Calculated properties

We ran r²SCAN on a Ta dopant on an Al site in alpha-Al₂O₃ (space group R3̄c, No. 167) and found that its closest tantalum–oxygen distance, charge state 0 is 2.03 Å, its Ta displacement from the ideal lattice site, charge state 0 is 0.08 Å, its closest tantalum–oxygen distance, charge state -1 is 2.11 Å, its Ta displacement from the ideal lattice site, charge state -1 is 0.04 Å, its closest tantalum–oxygen distance, charge state -2 is 2.10 Å and its Ta displacement from the ideal lattice site, charge state -2 is 0.19 Å.
We ran a collision-limit estimate on PBE0-D3(BJ) on the gas-phase reaction Ga(OEt) → Ga + OEt (remark: not checked against measurements) and found that its upper bound on log10(k∞/s⁻¹) at 200 °C is -25.0, its upper bound on log10(k∞/s⁻¹) at 300 °C is -17.7 and its upper bound on log10(k∞/s⁻¹) at 400 °C is -12.5.
We ran transition-state theory on r2SCAN+rVV10 on the reaction butanal → butanal* (bound by its C and its O) on amorphous MoO₃, OH coverage 4.1 nm⁻² (native MoOx model) (1.46 nm² supercell, gas pressure 10 Pa) (remark: this method missed its lab check on sticking probabilities; a lower path may exist; one patch of a glass that a learned potential made; the product can fall back, so it assumes a further step that takes 1 s; with estimated vibrations) and found that its log10 of the net turnover frequency in s⁻¹ at 150 °C, neglecting competing reactions is -8.0, its log10 of the net turnover frequency in s⁻¹ at 250 °C, neglecting competing reactions is -9.3, its log10 of the net turnover frequency in s⁻¹ at 350 °C, neglecting competing reactions is -10.1 and its log10 of the net turnover frequency in s⁻¹ at 450 °C, neglecting competing reactions is -10.7.
When the reaction BH2* → BH* + H* (decomposition of an adsorbed fragment; the group's H moves to a surface Si atom that is three or more bonds from its site, and its B atom bonds to a surface Si atom that is two bonds from its site) at the two atoms of one dimer (Si-BH2 and Si-H) on otherwise bare Si(001)-(2×1) with one C atom immediately beneath the site (in-plane supercell area 2.36 nm²) is calculated with r2SCAN+rVV10 (remark: this method missed its lab check on barriers; the surface rearranged as it relaxed), the reaction barrier is 0.87 eV and the activation energy for the back reaction is 1.11 eV.
We ran a mean-field microkinetic model on r2SCAN+rVV10//rev-vdW-DF2 (worse than guessing on published processes) on the Al-terminated TiAl(110) surface (γ phase) dosed with TiF₄ and then Al(CH₃)₃ during thermal ALD of TiAl (doses: 10 Pa for 2 s then 100 Pa for 10 s, with 5 s purges) (remark: this model missed its lab check; saturation is unsure, as dense layers rebuild the surface; the slab's lower magnetic state isn't used; no growth of TiAl, with solid C favoured; that may be false, as this functional puts deposition too far uphill; the co-reactant alone keeps depositing its own metal; the outcome rests on a by-product's vapour pressure, which is very unsure) and found that its net Al gain per ALD cycle at a substrate temperature of 400 °C is 0.63 atoms/nm² and its net Ti gain per ALD cycle at a substrate temperature of 400 °C is 0.00 atoms/nm².
We ran r2SCAN-D4//ωB97X-D3(BJ) on the dissociative attachment process e + RuCl₃(OH) → Cl⁻ + RuCl₂(OH) in the gas phase (remark: not checked against measurements; a ground state's spin is unsure) and found that its thermochemical threshold at 0 K is -0.90 eV.
We ran RPBE//r2SCAN+rVV10 on the reaction O(surface) + 2 HF(g) → 2 F(surface) + H2O(g) on initially bare monoclinic ZrO₂ (1̄11) surface after exchanging 5.3 O nm⁻² for 2 F apiece (1.33 nm² slab cell) (remark: not checked against measurements) and found that its mean reaction energy between zero coverage and this coverage is -1.47 eV and its mean reaction energy between 3.0 nm⁻² and this coverage is -1.23 eV.
We ran PBEsol on HSE06 geometries on an O vacancy (charge 0; 2.7 Å into the amorphous SiO2 from the interface; nearest its centre are Si at 1.4 Å, Si at 1.5 Å and O at 2.4 Å) in a stack of layer of SiO₂ on top of Si₃N₄ (remark: atoms' shifts narrowly missed their lab check; one small model of the interface) and found that its change in O 1s binding energy on introducing the defect (initial-state model, single atom, lower in value of 2 kinds of site 2.7 Å from the defect centre) is -0.05 eV, its defect-induced O 1s core-level binding energy shift (initial-state approximation, single atom at 2.7 Å from the defect centre, higher-valued of 2 groups there) is 0.03 eV, its defect-induced initial-state O 1s core-level shift for one atom 3.3 Å from the defect center is 0.09 eV, its defect-induced Si 2p XPS binding energy shift in the initial-state approximation, averaged over 2 atoms located 3.6 Å from the center of the defect is -0.04 eV, its defect-induced initial-state Si 2p core-level shift for one atom 3.7 Å from the defect center is 0.00 eV and its defect-induced initial-state O 1s core-level shift for one atom 3.7 Å from the defect center is 0.08 eV.
We ran r2SCAN+rVV10 on the etch step (*O)3SiCl + HF(g) → (*O)2SiClF + *OH (HF breaking the Si-O back bond) on amorphous SiO₂ surface bearing 4.1 OH per square nanometer (initial d(Si-O) = 1.61, 1.63, 1.64 Å and d(Si-Cl) = 2.01 Å at the reacting Si, 1.64 Å bond broken, cell area 1.45 nm²) (remark: one patch of a glass that a learned potential made; one site of one small amorphous model; the surface is metastable, as it has a lower form) and found that its μ_⊥(products adsorbed) − μ_⊥(initial surface) per cell, positive toward the vacuum is 0.12 e Å.
We ran HSE06 on r2SCAN+rVV10 geometries on a substrate-free ultrathin HfO₂ film (polar orthorhombic Pmn21 parent phase, (110) orientation, 4 cation layers) (orientation given in the axes of a 3.4 × 5.1 × 3.8 Å cell, both faces clean) (remark: not checked against measurements; the k-mesh can miss a band edge) and found that its electron affinity measured from the bulk E_C to the mean of the two surface vacuum levels is 2.45 eV.
We ran PBEsol ΔSCF on r2SCAN+rVV10 geometries on a surface Ti atom (bonded to 7 Si, and to C and Co of the adsorbate; 0.1 Å below the adsorbate-free surface's top heavy atom) beside intact adsorbed CoCp(CO)2 on clean C54-TiSi₂(001) (adsorbate coverage of 0.64 per nm²) (remark: its lab check passed, but had no case like this; the thin slab distorts; the surface is metastable, as it has a lower form; its calibration, in a metal, may not carry over; at best metastable, as a reacted form is lower; a bond of the surface opens) and found that its Ti 2p3/2 core-level binding energy relative to E_F (calibrated against one experimental peak) is 453.86 eV.
We ran r2SCAN with HSE06 band edges on Cl at an interstitial site in ZnO (remark: a lower state may be missing) and found that its highest stable charge q is 1 e and its lowest thermodynamically stable charge state is -1 e.